Calculated properties

With DFT (r2SCAN), we obtain for the (11-20) facet of rhombohedral MgSc4AgZn2 (space group R-3m) (film 9.6 angstroms in thickness) a work function of 3.87 eV.
Calculations on tetragonal ordered Ta1.5Nb0.5Mo (space group P4/mmm) with PET-OMat-S (machine-learned potential) yield a volume of 17.3 Å³/atom.
With hybrid DFT (HSE06), we obtain for a film, in (10-10) orientation, of CsVMo2O8 (roughly 15 Å in thickness, outermost Mo sites occupied by W) a largest spin moment on one atom of 1.519 μB.
Calculations on tetragonal TiNiAl5 (space group P4/mmm) with HSEsol yield a volume of 14.9 Å³/atom.
Calculations on the (111) facet of cubic NiCd3 (space group Pm-3m) (film 4.7 angstroms in thickness) with DFT-PBEsol (remark: doubtful) yield a density of states within about 0.2 eV of the Fermi level of 0.655 states/eV per atom.
Calculations on indium incorporated on the mercury sublattice (In_Hg) in spinel HgCr2O4 (site fraction 1/4) with hybrid DFT (HSE06) (remark: doubtful: the moment doesn't fit the electron count, so bands are partly filled on this k-mesh) yield a calculated widest gap near the Fermi level of 2.218 eV, a calculated gap between filled and empty levels of 0.000 eV, a net spin moment of the cell of 24.5 μB and a largest spin moment on one atom of 2.963 μB.
Calculations on Th2Pb2IBr11 (space group P1) with revM06 (remark: doubtful: it includes the strain energy of another functional's geometry) yield an energy of mixing from ThPbI6 and ThPbBr6 in the P-31c structure of 1.892 meV/atom.
Calculations on a neutral gallium vacancy (V_Ga) (site 1 of 6) in trigonal ordered Ga0.75Al0.25As (space group P3m1) (48-atom supercell, referenced to the pure elements) with DFT (r2SCAN) yield a defect formation energy of 3.79 eV.
Calculations on vanadium incorporated on the tantalum sublattice in trirutile NiTa2O6 (site fraction 1/8) with DFT (r2SCAN) yield a net spin moment of the cell of 8 μB and a largest spin moment on one atom of 1.686 μB.
With MS-B86bl, we obtain for Pt substituting for Cu in MgHfCu4 (space group F-43m) (1 in 16) (remark: doubtful: it includes the strain energy of another functional's geometry) a substitution energy of -1.45 eV.
With PET-OMAD-S (machine-learned potential), we obtain for the (100) facet of tetragonal CaPtPdGa2 (space group P4/nmm) (film 6.1 angstroms in thickness) a surface energy of 1.05 J/m2.
With hybrid DFT (HSE06), we obtain for arsenic incorporated on the germanium sublattice (As_Ge) in monoclinic LaPtGeSi (space group P2_1/m) (site fraction 1/8) a substitution energy of -0.49 eV.
Calculations on a neutral Ta vacancy (site 3 of 3) in Ta6NbWC8 (space group Immm) (32-atom cell, from the pure elements) with DFT (r2SCAN) (remark: doubtful) yield a defect formation energy of 3.73 eV.
Calculations on the (100) surface of BaRhGe3 (space group I4mm) (4.5 Å film) with DFT (r2SCAN) yield a density of states within about 0.2 eV of the Fermi level of 0.660 states/eV per atom.
With r2SCAN+D3(BJ), we obtain for monoclinic ordered In0.5Al0.25Ga0.25Se0.75Te0.25 (space group Pm) (remark: doubtful) a mean electron mass of 0.18 m_e.
Calculations on the (100) facet of tetragonal ZrNbGa (space group I4/mmm) (film 7.6 angstroms in thickness) with HSE12s (remark: doubtful: it includes the strain energy of another functional's geometry) yield a surface energy of 2.26 J/m2.